ordered Mg0.25Cd0.25Zn0.5Te (#156)
functional: PBEsol
θD from elastic constants: 188.6 K

BaYPt2 (P4/mmm)
functional: HSE06
θD from elastic constants: 184.8 K

GaPdZrMg (#216)
functional: PBEsol
θD from elastic constants: 297.0 K

PbLi2F6 (#162)
functional: LDA
θD from elastic constants: 379.5 K

GaAl3PSb3 (Pm)
functional: PET-OMAD-S (machine-learned potential)
θD from elastic constants: 293.2 K

RhRbSe2 (#160)
functional: PBEsol
θD from elastic constants: 255.4 K

BeKSb (#187)
functional: vdW-DF2
θD from elastic constants: 274.9 K

KIF6 (R-3)
functional: PBEsol
θD from elastic constants: 166.2 K

AlGa3BSb5 (#44)
functional: PBEsol
θD from elastic constants: 273.6 K

CGeSi4 (#44)
functional: PET-OMAD-S (machine-learned potential)
θD from elastic constants: 553.7 K

perovskite YGaO3 (Pnma)
functional: PBEsol
θD from elastic constants: 559.6 K

ordered In0.6Ga0.2Al0.2P (#44)
functional: PET-OMAD-S (machine-learned potential)
θD from elastic constants: 329.7 K

Bi2Sc3Se (#71)
functional: HSEsol
θD from elastic constants: 283.8 K

K3ClI2 (#164)
functional: PBEsol
θD from elastic constants: 153.3 K

InLiNa2I4 (#139)
functional: PBEsol
θD from elastic constants: 148.1 K

Co2RuV (#123)
functional: HSE06
θD from elastic constants: 595.5 K

ordered Cs0.5Na0.5H (#160)
functional: PBEsol+D4
θD from elastic constants: 191.8 K

PdRaBaO3 (#15)
functional: PET-MAD-S 1.6 (machine-learned potential)
θD from elastic constants: 294.6 K

Sr3OS2 (#164)
functional: LDA
θD from elastic constants: 352.4 K

RbPS2 (#9)
functional: PBEsol
θD from elastic constants: 165.3 K

Hg2MgTe3 (#44)
functional: PBEsol
θD from elastic constants: 144.8 K

NbScLaNaO6 (#146)
functional: PBEsol
θD from elastic constants: 427.3 K

AgYNa2I2Br4 (#1)
functional: MACE-MPA-0 (machine-learned potential)
θD from elastic constants: 112.5 K

Mo3FeV4 (#69)
functional: PBEsol
θD from elastic constants: 468.9 K

MoRuNi2 (I-4m2)
functional: PBEsol
θD from elastic constants: 470.4 K

In4Au4Sc2YLa (#12)
functional: PBEsol
θD from elastic constants: 211.3 K

SnZr2N (#166)
functional: HSE06
θD from elastic constants: 355.8 K

Sn2BO3Br (#150)
functional: PBEsol
θD from elastic constants: 237.2 K

ZnRb2GeTe4 (#121)
functional: PBEsol
θD from elastic constants: 141.4 K

Nb2NiO6 (#12)
functional: r2SCAN
θD from elastic constants: 449.8 K

CsRb4AgO2Te (P4/mmm)
functional: PBEsol
θD from elastic constants: 156.6 K

PbAl2S4 (I422)
functional: optB88-vdW
θD from elastic constants: 273.8 K